Q: What does r2SCAN meta-GGA give for Am3Si4 in Immm?
A: The real part ε$_1$ of the complex permittivity for 633 nm light is 5.5 and the dielectric loss factor ε″ at 633 nm wavelength is 15.

Q: What does r2SCAN meta-GGA give for Ca$_5$In$_3$ in #140?
A: The μ_0M_s is 0.003 T and the spin polarization at the Fermi level is -7 %.

Q: What does r2SCAN meta-GGA give for Sc$_5$Mg$_4$Zn$_2$ in #55?
A: The μ_0M_s is 0.042 T and the spin polarization at the Fermi level is 10 %.

Q: What does r2SCAN+rVV10 give for C$_{20}$H$_{36}$N$_2$O$_4$ in #2?
A: The occupation n_2p per C atom is 3.0, the band center ε_2p − E$_{VBM}$ of occupied C states is -3.82 eV, the occupation n_1s per H atom is 0.7, the band center ε_1s − E$_{VBM}$ of occupied H states is -4.16 eV, the occupation n_2p per O atom is 4.7 and the band center ε_2p − E$_{VBM}$ of occupied O states is -3.04 eV.

Q: What does r2SCAN shifted to the HSE06 gap give for CNGS (Ca$_3$Ga$_3$NbSi$_2$O$_{14}$)?
A: The refractive index perpendicular to the c axis at 589 nm is 1.81 and the real part of the refractive index for E ∥ c at 589 nm is 1.87.

Task: estimate the r2SCAN meta-GGA result for Y$_4$Mg$_3$Bi in #166.
Answer: reflectivity at 450 nm 52 %, reflectivity at 550 nm 53 %, reflectivity at 633 nm 58 % and reflectivity at 650 nm 59 %

Q: What does r2SCAN+rVV10 give for RbCeAgS$_3$ in #63?
A: The energy above the ground-state hull is 0.0 meV per atom, the E$_{coh}$ per atom is 4.45 eV/atom and the density is 4.59 g cm⁻³.

Task: estimate the r2SCAN meta-GGA result for ScTi$_2$Pd$_8$ in #12.
Answer: mean Bader atomic volume of scandium 10.0 Å3, mean Bader atomic volume of titanium 9.5 Å3 and mean Bader atomic volume of palladium 17.5 Å3

Q: What does r2SCAN meta-GGA give for Fe$_6$Zn$_2$B in #225?
A: The position of the reflectivity dip is 440 nm and the dip reflectivity R$_{dip}$ is 47 %.

Task: estimate the r2SCAN meta-GGA result for Y4GeSe3 in I4/mmm.
Answer: C$_{11}$ 198 GPa, C$_{12}$ 23.4 GPa, C$_{13}$ 23.0 GPa, C$_{33}$ 176 GPa, C$_{44}$ 34.8 GPa and C$_{66}$ 37.1 GPa

Task: estimate the r2SCAN+rVV10 result for Ba$_6$PS$_4$ in #63.
Answer: electron count per formula unit in the interstitial region 0.12

Q: What does r2SCAN+rVV10 give for MoSAt in F-43m?
A: The energy above the ground-state hull is 0.0 meV per atom, the density is 7.55 g cm⁻³ and the heat of formation with spin-orbit effects included is -0.554 eV/atom.

Task: estimate the r2SCAN meta-GGA result for La$_3$RuPt in #62.
Answer: mean Bader atomic volume of lanthanum 24.2 Å3, mean Bader atomic volume of ruthenium 26.9 Å3 and mean Bader atomic volume of platinum 35.0 Å3

Q: What does r2SCAN+rVV10 give for C$_8$H$_7$FO$_2$ in #14?
A: The EFG V$_{zz}$ (F) is 26.9 ×10²¹ V/m² and the η$_Q$(F) is 0.22.

Task: estimate the r2SCAN+rVV10 result for Cs$_2$Pb$_2$TeS$_2$ in #12.
Answer: calculated direct band gap with SOC 1.01 eV

Task: estimate the r2SCAN+rVV10 result for MnPtS$_4$ in #12.
Answer: NN Mn–S separation 2.35 Å and NN Pt–S separation 2.38 Å

Q: What does r2SCAN meta-GGA give for AgAsOSe in #4?
A: The K/μ is 2.66, the v$_l$ is 2.54 km/s, the transverse sound velocity is 1.27 km/s, the v$_m$ is 1.42 km/s, the Debye temperature (Θ$_D$) is 153 K and the theoretical minimum κ$_L$ is 0.37 W m⁻¹ K⁻¹.

Q: What does r2SCAN+SOC give for LaTc$_3$O$_{12}$ in #161?
A: The SOC-induced valence-band spin splitting is 0.00 meV and the conduction-band spin splitting is 0.00 meV.

Task: estimate the r2SCAN+SOC result for Zn$_2$(BO$_3$)(OH) in #4.
Answer: SOC-induced valence-band spin splitting 2 meV and conduction-band spin splitting 0.00 meV

Task: estimate the r2SCAN+U result for Ce3PuO8 in R-3m.
Answer: occupation n_5d per Ce atom 1.3, band center ε_5d − E$_{VBM}$ of occupied Ce states -3.40 eV, occupation n_4f per Ce atom 0.8, band center ε_4f − E$_{VBM}$ of occupied Ce states -1.84 eV, occupation n_6d per Pu atom 1.3 and band center ε_6d − E$_{VBM}$ of occupied Pu states -3.50 eV

Q: What does r2SCAN meta-GGA give for Sr$_2$MgPd$_2$Zn in #72?
A: The unscreened Drude ħω_p is 3.36 eV, the lowest principal unscreened plasma frequency is 2.21 eV, the energy of the lowest plasmon mode is 6.39 eV, the plasmonic quality factor −ε$_1$/ε$_2$ at 633 nm is 1.0, the solar energy absorption of an opaque layer is 34 % and the luminous transmittance of a 10 nm thick film is 40 %.

Task: estimate the r2SCAN+rVV10 result for SeOF$_2$ in #29.
Answer: C$_{44}$ 9.4 GPa, C$_{55}$ 13.7 GPa and C$_{66}$ 3.0 GPa

Q: What does r2SCAN meta-GGA give for Sc$_2$NbRh$_5$B$_2$ in #127?
A: The NN Rh–B separation is 2.24 Å, the NN Nb–Rh separation is 2.66 Å and the NN Sc–B separation is 2.69 Å.

Task: estimate the r2SCAN meta-GGA result for Cs$_2$NaAu$_2$ in #15.
Answer: mean Bader atomic volume of cesium 42.5 Å3, mean Bader atomic volume of sodium 14.0 Å3 and mean Bader atomic volume of gold 46.3 Å3